DFT results

Q: What does HSE06 give for the (100) surface plane of ZrTa₂N [P4/nmm] (4.9-Å-thick slab)?
A: The work function is 3.30 eV.

Q: What does vdW-DF-C09 give for the (112̄0) surface plane of CoPdNi₂ [P6̄m2] (6.4-Å-thick slab) (remark: doubtful: it includes the strain energy of another functional's geometry)?
A: The surface energy is 2.77 J/m2.

Q: What does SOGGA give for S at the O position (SO) (4-fold site) in Rb₂Li₂ThO₄ [C2/m] (1-in-16 replacement) (remark: doubtful: it includes the strain energy of another functional's geometry)?
A: The substitution energy is 2.09 eV.

Q: What does rSCAN give for Sb at the Ru position (SbRu) in RuB₂ [Pmmn] (25% Sb-doped)?
A: The density of states within about 0.4 eV of the Fermi level is 0.314 states/eV per atom.

Q: What does MS-PBEl give for neutral Al on the Sb site (AlSb) in Al₄PAsSb₂ [Amm2] (48-atom host supercell)?
A: The net spin moment of the cell is 0.001 μB and the largest spin moment on one atom is 0.022 μB.

Task: estimate the r²SCAN result for a (001) film of Nb₃WMo₂ (parent-cubic {110} orientation, with a thickness of about 14 Å).
Answer: calculated band gap 0.00 eV

Q: What does sX-LDA give for the (11-20) surface of BaPdP [P-6m2] (10.4 Å film)?
A: The density of states within about 0.2 eV of the Fermi level is 0.435 states/eV per atom.

Task: estimate the MACE-MPA-0 (machine-learned potential) result for the (010) surface of FeNi5 [Cmmm] (10.4 Å film).
Answer: surface energy 2.35 J/m2

Task: estimate the PET-OMat-S (machine-learned potential) result for Al₁₀AsP₇Sb₂ [Pm].
Answer: volume 18.1 Å³/atom

Task: estimate the MS-PBEl result for Ag at the Cu position (AgCu) (site 1 of 2) in famatinite-type Cu₃SbSe₄ (1-in-12 replacement).
Answer: density of states within about 0.4 eV of the Fermi level 0.330 states/eV per atom

Q: What does MS-PBEl give for Rh₂CuAl₃ [P2/m] (remark: doubtful: the cells may differ in a second way, such as a distortion that only some of them made, so their differences needn't come from the stated change)?
A: The density of states within about 0.4 eV of the Fermi level is 0.379 states/eV per atom.

Task: estimate the r²SCAN result for the (111) surface plane of L12 TiIr₃ (6.6-Å-thick slab).
Answer: calculated band gap 0.00 eV

Task: estimate the PET-OMat-S (machine-learned potential) result for ScInAl [P6̄m2].
Answer: energy of formation -0.35 eV/atom

Q: What does LDA give for the (110) surface plane of Ca₄ZnAl [P4/mmm] (10.4-Å-thick slab) (remark: doubtful)?
A: The density of states within about 0.2 eV of the Fermi level is 0.891 states/eV per atom.

Q: What does PBEsol give for a (100) film of NiAgZn₄ (~13 Å slab cut parallel to {001} of the tetragonal parent structure, with Li occupying the outermost Zn sites)?
A: The density of states within about 0.2 eV of the Fermi level is 0.343 states/eV per atom.

Task: estimate the HISS result for the (110) surface plane of WPd₅Cu₄ [P4/mmm] (7.9-Å-thick slab) (remark: doubtful: it includes the strain energy of another functional's geometry).
Answer: surface energy 1.66 J/m2